Calculated properties

When the neutral point defect v_{Pt} in tetragonal PtPd9Zn2 [P4/mmm] (48-atom cell) is calculated with HSEsol, the D(E) averaged from about 0.4 eV below to about 0.4 eV above EF is 0.755 states/eV per atom.
When trigonal La3BiSe2 [P-3m1] is calculated with HSE06 hybrid DFT, the D(E) averaged from about 0.4 eV below to about 0.4 eV above EF is 0.402 states/eV per atom.